RPBE//r2SCAN+rVV10 gives the reaction O-H* + Zr(NMe2)4 → O-Zr(NMe2)3* + HNMe2 (first ligand exchange) on amorphous SiO2 with 4.1 × 10¹⁴ OH groups/cm² (1.45 nm² cell) (remark: r2SCAN+rVV10 missed its lab check on barriers; a higher saddle may lie on the way; a lower path may exist; one patch of a glass that a learned potential made; other bonds change too; the saddle covers only a later part of the step; the saddle covers only part of the step) a reverse barrier height measured from the adsorbed product state of 0.16 eV.

DFT-r2SCAN predicts that a germanium dangling bond with two Si back-bonds and one Ge back-bond near the SiO2/Si0.5Ge0.5(001) interface, Si0.5Ge0.5 relaxed (0.5 Å into the Si0.5Ge0.5 from interface 2, total charge 0, reaction: Ge-H + HF → Ge-F + H2) (remark: one path at one site in one model; the products have a lower arrangement; not checked against measurements) has an E_a,rev of 1.04 eV and a reaction energy, ΔE of 0.41 eV.